Computed values

## ordered SnSSe₀.₅Te₀.₅ (space group P3m1), neutral Se monovacancy, 24-site supercell
vdW-DF-C09 results
electronic DOS in a window of about ±0.4 eV centered on the Fermi energy: 0.285 states/eV per atom

## ordered Sr₀.₆₂₅Ca₀.₃₇₅ (space group I4/mmm), substitutional Zr impurity at the Ca site (next to 2 Ca and 10 Sr), 1 out of 12
DFT (PBEsol) results
electronic DOS in a window of about ±0.4 eV centered on the Fermi energy: 1.240 states/eV per atom

## Nb₂Ti₂CN₃ (space group I4/mmm)
DFT (PBEsol) results
electronic DOS in a window of about ±0.4 eV centered on the Fermi energy: 0.419 states/eV per atom
alloy formation enthalpy from the P4/mmm parent compounds TiNbN₂ and TiNbC₂: -27.87 meV atom⁻¹

## Nb₃Hf₅N₈ (space group P2/m), neutral antisite Nb on the Hf sublattice (site 2 of 3), 32-site supercell
DFT (PBE) results
electronic DOS in a window of about ±0.4 eV centered on the Fermi energy: 0.293 states/eV per atom

## NiPdSi₂ (space group P2₁/m)
DFT (PBE) results
electronic DOS in a window of about ±0.4 eV centered on the Fermi energy: 0.325 states/eV per atom

## Al₅CuMoW (space group P4/mmm), substitutional Nb impurity at the W site, 1 out of 4
DFT (PBE) results
electronic DOS in a window of about ±0.4 eV centered on the Fermi energy: 0.209 states/eV per atom

## Al₉Ir₂ (space group P2₁/c)
DFT-LDA results
electronic DOS in a window of about ±0.4 eV centered on the Fermi energy: 0.226 states/eV per atom

## NiCo₃GeSi₃ (space group R3)
vdW-DF-cx results
electronic DOS in a window of about ±0.4 eV centered on the Fermi energy: 0.352 states/eV per atom

## NiAs-type CuSn, neutral antisite Sn on the Cu sublattice, 32-site supercell
PBE+D3(BJ) results
remark: doubtful
electronic DOS in a window of about ±0.4 eV centered on the Fermi energy: 0.326 states/eV per atom

## GaB₂As₃ (space group P3m1)
DFT-LDA results
electronic DOS in a window of about ±0.4 eV centered on the Fermi energy: 0.101 states/eV per atom

## TaRuN (space group P4/nmm), neutral Ru vacancy, 24-atom cell
DFT (PBEsol) results
electronic DOS in a window of about ±0.4 eV centered on the Fermi energy: 0.595 states/eV per atom

## BiInAg₂Li₄ (space group R3m), neutral antisite Li on the Ag sublattice (next to 1 Bi, 3 In and 10 Li), 32-site supercell
DFT (PBE) results
electronic DOS in a window of about ±0.4 eV centered on the Fermi energy: 0.261 states/eV per atom

## ordered W₀.₇₅Mo₀.₂₅Ge₀.₂₅Si₁.₇₅ (space group Pm), neutral Si monovacancy (site 6 of 7), 24-site supercell
rev-vdW-DF2 results
electronic DOS in a window of about ±0.4 eV centered on the Fermi energy: 0.378 states/eV per atom

## Al₃Ag₂Ni (space group P4/mmm)
WC results
electronic DOS in a window of about ±0.4 eV centered on the Fermi energy: 0.280 states/eV per atom

## C15 Zn₂Hf (space group Fd-3m), substitutional Nb impurity at the Hf site, 1 out of 8
BLYP results
remark: doubtful
electronic DOS in a window of about ±0.4 eV centered on the Fermi energy: 0.880 states/eV per atom

## TaMoCN (space group P-6m2), B substituting for C, 25% B
WC results
electronic DOS in a window of about ±0.4 eV centered on the Fermi energy: 0.532 states/eV per atom